Simulation summary

Formula; Case; Theory; Remark; Gibbs energy of the reactant complex relative to the separated reactants (25 °C) [kJ/mol]; Gibbs energy of the intermediate relative to the separated reactants (adduct, 25 °C) [kJ/mol]; Gibbs energy of the second transition state relative to the separated reactants (Si-O breaks, 25 °C) [kJ/mol]; Gibbs energy of the product complex relative to the separated reactants (25 °C) [kJ/mol]
Si–O bond cleavage in Si(OSiH3)2(OH)-OSiH3 (a cluster model of SiO2) by H3PO4 in aqueous solution; 3 further explicit waters, etchant at 1 mol/L, associative path; ωB97M-V/SMD//B3LYP-D4; this method missed its lab check; 24.5; 73.2; 74.6; 32.6